Simulation summary

r2SCAN meta-GGA predicts that InGaSn [Fmmm] has a mean Bader atomic volume of indium of 25.2 Å^3, a mean Bader atomic volume of gallium of 19.9 Å^3 and a mean Bader atomic volume of tin of 27.4 Å^3.
r2SCAN meta-GGA gives ZrAgIn [P6_3/mmc] a mean Bader atomic volume of zirconium of 17.2 Å^3, a mean Bader atomic volume of silver of 21.8 Å^3 and a mean Bader atomic volume of indium of 22.3 Å^3.
r²SCAN+U gives Ba3Fe2InO8 [P-3m1] a mean Bader atomic volume of barium of 23.7 Å^3, a mean Bader atomic volume of iron of 9.1 Å^3, a mean Bader atomic volume of indium of 11.1 Å^3 and a mean Bader atomic volume of oxygen of 15.2 Å^3.
r2SCAN meta-GGA gives La7Ir2Sn2 [Imm2] a mean Bader atomic volume of lanthanum of 26.7 Å^3, a mean Bader atomic volume of iridium of 35.5 Å^3 and a mean Bader atomic volume of tin of 42.6 Å^3.
r2SCAN meta-GGA predicts that VIr5 [Cmmm] has a mean Bader atomic volume of vanadium of 8.3 Å^3 and a mean Bader atomic volume of iridium of 15.1 Å^3.
r2SCAN meta-GGA predicts that Y2IrSi [Amm2] has a mean Bader atomic volume of yttrium of 16.1 Å^3, a mean Bader atomic volume of iridium of 31.4 Å^3 and a mean Bader atomic volume of silicon of 24.3 Å^3.
r2SCAN meta-GGA predicts that Ti4C2SbSe [P-6m2] has a mean Bader atomic volume of titanium of 9.4 Å^3, a mean Bader atomic volume of carbon of 14.2 Å^3, a mean Bader atomic volume of antimony of 26.2 Å^3 and a mean Bader atomic volume of selenium of 21.5 Å^3.
r²SCAN+U gives KLi3Fe(C2O4)3 [C2/c] a mean Bader atomic volume of potassium of 20.9 Å^3, a mean Bader atomic volume of lithium of 3.0 Å^3, a mean Bader atomic volume of iron of 9.9 Å^3, a mean Bader atomic volume of carbon of 5.4 Å^3 and a mean Bader atomic volume of oxygen of 16.9 Å^3.